compound  space group  functional  remark  result  experimental value
Sc6VO12 (scandium vanadium oxide)  R-3, rhombohedral  r²SCAN  has imaginary modes; may be too low, without LO-TO splitting  ω_max 720 cm-1  -
HgF2  Fm-3m  r²SCAN  -  ω_max 374 cm-1; frequency of the highest longitudinal optical (LO) mode at the Γ point 339 cm-1; average phonon frequency ⟨ω⟩ 184 cm-1; Debye temperature θ_D from the average phonon frequency 353 K; widest phononic band gap 7 cm-1; vibrational zero-point energy 34.3 meV atom⁻¹  -
Ca2HfRuO6 (calcium hafnium ruthenium oxide)  P21/c, monoclinic  r²SCAN  has imaginary modes; may be too low, without LO-TO splitting  ω_max 784 cm-1  -
Ga2Se5  I4/m  r2SCAN+rVV10  -  ω_max 298 cm-1; average phonon frequency ⟨ω⟩ 151 cm-1; Debye temperature θ_D from the average phonon frequency 289 K; widest phononic band gap 12 cm-1; vibrational zero-point energy 28.1 meV atom⁻¹; c_V(298 K) 0.310 J/g·K  -
Sm2OSeF2  P63/m, hexagonal  r²SCAN  -  ω_max 532 cm-1; average phonon frequency ⟨ω⟩ 233 cm-1; Debye temperature θ_D from the average phonon frequency 448 K; widest phononic band gap 10 cm-1; vibrational zero-point energy 43.4 meV atom⁻¹; c_V(298 K) 0.305 J/g·K  -
Sr2SiO3Cl2  I4/m, tetragonal  r²SCAN  -  ω_max 1064 cm-1; frequency of the highest longitudinal optical (LO) mode at the Γ point 1064 cm-1; average phonon frequency ⟨ω⟩ 322 cm-1; Debye temperature θ_D from the average phonon frequency 618 K; widest phononic band gap 155 cm-1; vibrational zero-point energy 59.9 meV atom⁻¹  -
La2CoGaO6 (lanthanum cobalt gallium oxide)  R-3, rhombohedral  r2SCAN+U  -  ω_max 732 cm-1; average phonon frequency ⟨ω⟩ 330 cm-1; Debye temperature θ_D from the average phonon frequency 633 K; widest phononic band gap 36 cm-1; vibrational zero-point energy 61.4 meV atom⁻¹; c_V(298 K) 0.393 J/g·K  -
CsBaPS4  Pnma, orthorhombic  r2SCAN+rVV10  -  ω_max 585 cm-1; frequency of the highest longitudinal optical (LO) mode at the Γ point 585 cm-1; average phonon frequency ⟨ω⟩ 208 cm-1; Debye temperature θ_D from the average phonon frequency 400 K; widest phononic band gap 130 cm-1; vibrational zero-point energy 38.7 meV atom⁻¹  -
La3TaO7 (lanthanum tantalum oxide)  P-1, triclinic  r²SCAN  -  ω_max 832 cm-1; average phonon frequency ⟨ω⟩ 297 cm-1; Debye temperature θ_D from the average phonon frequency 569 K; widest phononic band gap 43 cm-1; vibrational zero-point energy 55.2 meV atom⁻¹; c_V(298 K) 0.318 J/g·K  -
rock-salt thallium(I) bromide  -  r2SCAN+rVV10  -  ω_max 115 cm-1; frequency of the highest longitudinal optical (LO) mode at the Γ point 115 cm-1; average phonon frequency ⟨ω⟩ 55 cm-1; Debye temperature θ_D from the average phonon frequency 106 K; widest phononic band gap 0 cm-1; vibrational zero-point energy 10.3 meV atom⁻¹  TlBr (Pm-3m): zone-centre LO phonon 101 cm⁻¹ (infrared reflectivity oscillator fit); TlBr (cubic, Pm-3m): Debye temperature 116 K (single crystal)
CsLuS2  R-3m  r2SCAN+rVV10  -  ω_max 297 cm-1; frequency of the highest longitudinal optical (LO) mode at the Γ point 297 cm-1; average phonon frequency ⟨ω⟩ 156 cm-1; Debye temperature θ_D from the average phonon frequency 300 K; widest phononic band gap 41 cm-1; vibrational zero-point energy 29.1 meV atom⁻¹  -
LaPS  Pnma, orthorhombic  r²SCAN  may be too low, without LO-TO splitting  ω_max 373 cm-1  -